Computed values

According to r²SCAN, monoclinic HgSbO₂I (P2₁/m) has a wavenumber of the lowest-lying optical phonon at the Brillouin zone centre (negative if imaginary) of 20.46 cm^-1.

At the HSE06 level, monoclinic InAl₄As₂Sb₃ (Cm) (uniaxial strain ε = -1% along [010]) shows a wavenumber of the lowest-lying optical phonon at the Brillouin zone centre (negative if imaginary) of 45.97 cm^-1.

At the HSE12 level, rhombohedral Nb₂GaP (R3̄m) shows a wavenumber of the lowest-lying optical phonon at the Brillouin zone centre (negative if imaginary) of 167.6 cm^-1.

At the PBEsol level, Fr2Ag3Cl5 (C2/m) shows a wavenumber of the lowest-lying optical phonon at the Brillouin zone centre (negative if imaginary) of -50.91 cm^-1, a mean high-frequency relative permittivity of 3.664 and a direction-averaged n(0) of 1.914.

According to HSE06, ScIr3 (Pm-3m) (on the lattice of TiIr3) has a wavenumber of the lowest-lying optical phonon at the Brillouin zone centre (negative if imaginary) of 149.7 cm^-1.

According to r²SCAN, tetragonal Sc₂CuIn (P4/mmm) (at a pressure of 1 GPa) has a wavenumber of the lowest-lying optical phonon at the Brillouin zone centre (negative if imaginary) of 109.6 cm^-1.

At the PET-MAD-S 1.6 (machine-learned potential) level, tetragonal BaSrCuO₂Se (I4/mmm) (+1.5% isotropic strain within the (001) plane) shows a wavenumber of the lowest-lying optical phonon at the Brillouin zone centre (negative if imaginary) of 79.76 cm^-1.

At the r2SCAN+D3(BJ) level, hexagonal BCl₃ (P6₃/m) (at a pressure of 3 GPa) shows a wavenumber of the lowest-lying optical phonon at the Brillouin zone centre (negative if imaginary) of 69.56 cm^-1.

According to HSE06+D3, InCl2Br (C2/m) (+1.5% shear strain between [010] and [001]) has a wavenumber of the lowest-lying optical phonon at the Brillouin zone centre (negative if imaginary) of 54.78 cm^-1.

According to HSE06, cubic Ca₃Y (Pm3̄m) has a wavenumber of the lowest-lying optical phonon at the Brillouin zone centre (negative if imaginary) of 117.0 cm^-1.

At the PBEsol level, rhombohedral CaSc₂ZrO₆ (R3) (+2.4% shear, axes [112̄0] and [0001]) shows a wavenumber of the lowest-lying optical phonon at the Brillouin zone centre (negative if imaginary) of 171.4 cm^-1, a mean high-frequency relative permittivity of 4.559 and a direction-averaged n(0) of 2.135.

At the r²SCAN level, orthorhombic Co₄Ni (Immm) shows a wavenumber of the lowest-lying optical phonon at the Brillouin zone centre (negative if imaginary) of 122.2 cm^-1.